Calculated properties

compound; symmetry; system; method; remark; result
monoclinic MoRh2; P21/m; -; r2SCAN+SOC; -; D(E) averaged from about 0.4 eV below to about 0.4 eV above EF 0.752 states/eV per atom
rhombohedral TiTaCN; R3m; -; r2SCAN-L; -; D(E) averaged from about 0.4 eV below to about 0.4 eV above EF 0.341 states/eV per atom
Ru4Co9Cu; P3m1; Au substituting for Ru (site 4 of 4), 25% Au; PBEsol; -; "D(E) averaged from about 0.4 eV below to about 0.4 eV above EF 1.119 states/eV per atom; spin polarization P close to the Fermi level -26.69 %; net μ_spin per cell 12.05 μ_B; largest local spin magnetic moment μ_spin 1.741 μ_B"
Sc4BiSbS2; C2/c; -; PBEsol; -; "D(E) averaged from about 0.4 eV below to about 0.4 eV above EF 0.533 states/eV per atom; highest Γ-point phonon frequency of the simulation cell 290.5 cm^-1; mixing energy relative to Sc2SbS and Sc2BiS in the Pmmn structure 2.922 meV per atom"
orthorhombic Ta2CoSi2; Immm; -; r²SCAN; -; "D(E) averaged from about 0.4 eV below to about 0.4 eV above EF 0.541 states/eV per atom; isotropic shear modulus μ (Hill approximation) 146.8 GPa; Hill-averaged Young's modulus 366.1 GPa; Poisson's ratio (Hill) 0.247; isotropic aggregate VP 6.171 km s⁻¹; polycrystalline shear wave velocity 3.579 km s⁻¹"
orthorhombic NbWMo2Se8; Imm2; -; GAM; doubtful: the cell's symmetry or starting geometry may have kept it from a lower structure; D(E) averaged from about 0.4 eV below to about 0.4 eV above EF 0.294 states/eV per atom
hexagonal ScPd6Sn2; P-62m; neutral O interstitial defect (O_i), periodic cell with 27 atoms; r²SCAN; -; D(E) averaged from about 0.4 eV below to about 0.4 eV above EF 0.323 states/eV per atom
TaMoS3Te; Pm; neutral S vacancy (site 6 of 6), 24-atom cell; rVV10; -; D(E) averaged from about 0.4 eV below to about 0.4 eV above EF 0.371 states/eV per atom
monoclinic Ba2Pt8As; Cm; neutral Pt vacancy (V_Pt) (next to 1 As and 7 Pt), periodic cell with 33 atoms; PBEsol; -; D(E) averaged from about 0.4 eV below to about 0.4 eV above EF 0.560 states/eV per atom
Sc3TiN4; Cmmm; -; vdW-DF3-opt2; -; D(E) averaged from about 0.4 eV below to about 0.4 eV above EF 0.196 states/eV per atom
orthorhombic VIr5; Amm2; -; PBEsol; -; D(E) averaged from about 0.4 eV below to about 0.4 eV above EF 0.862 states/eV per atom
Nb2W2Mo3C7; P3m1; Ag substituting for Mo (site 2 of 3), 11.1% Ag; r²SCAN; -; D(E) averaged from about 0.4 eV below to about 0.4 eV above EF 0.358 states/eV per atom
hexagonal Mg2Al3B10; P6/mmm; Ag substitutional on Mg (Ag_Mg), doped with 12.5% silver; PBEsol; doubtful: differences from other cells or methods may come from unequal k-meshes, smearings or other settings; D(E) averaged from about 0.4 eV below to about 0.4 eV above EF 0.121 states/eV per atom
Ba5Sr5Mg2; C2/m; neutral Sr vacancy (12-fold site), 36-atom cell; r2SCAN+D3(BJ); -; D(E) averaged from about 0.4 eV below to about 0.4 eV above EF 1.323 states/eV per atom
Y2Sc2CdIn11; Cm; close pair; HISS; -; D(E) averaged from about 0.4 eV below to about 0.4 eV above EF 0.352 states/eV per atom
TaNbMoP3; P3m1; Te substituting for P (next to 3 Nb and 3 Ta), 1 in 12; r²SCAN; -; D(E) averaged from about 0.4 eV below to about 0.4 eV above EF 0.371 states/eV per atom
NbWV2S8; P3m1; neutral S vacancy (site 6 of 8), 36-atom cell; HSE06+D3(BJ); -; "D(E) averaged from about 0.4 eV below to about 0.4 eV above EF 0.115 states/eV per atom; spin polarization P close to the Fermi level -43.55 %; net μ_spin per cell 6.842 μ_B; largest local spin magnetic moment μ_spin 1.123 μ_B"
TaW3S5Se3; P3m1; -; SOGGA; -; D(E) averaged from about 0.4 eV below to about 0.4 eV above EF 0.193 states/eV per atom
rhombohedral SrCa2MgAu4; R-3m; In substitutional on Mg (In_Mg), sublattice concentration 1/4; AM05; -; D(E) averaged from about 0.4 eV below to about 0.4 eV above EF 0.493 states/eV per atom
cubic PtIn2; Fm-3m; Na substitutional on In (Na_In), sublattice concentration 1/16; WC; -; D(E) averaged from about 0.4 eV below to about 0.4 eV above EF 0.384 states/eV per atom
TaIr; Pmma; (001) surface, 9.6 Å film; HSE12s; -; D(E) averaged from about 0.4 eV below to about 0.4 eV above EF 0.642 states/eV per atom
Ta3W3Mo; R3m; -; TM; -; D(E) averaged from about 0.4 eV below to about 0.4 eV above EF 0.616 states/eV per atom
monoclinic Hf3BSe3; P21/m; -; PBEsol; -; "D(E) averaged from about 0.4 eV below to about 0.4 eV above EF 0.250 states/eV per atom; isotropic shear modulus μ (Hill approximation) 61.49 GPa; Hill-averaged Young's modulus 148.4 GPa; Poisson's ratio (Hill) 0.206; isotropic aggregate VP 4.154 km s⁻¹; polycrystalline shear wave velocity 2.527 km s⁻¹"
tetragonal RuSn2; I4/mcm; Os substitutional on Ru (Os_Ru), sublattice concentration 1/8; HSE06; -; D(E) averaged from about 0.4 eV below to about 0.4 eV above EF 0.467 states/eV per atom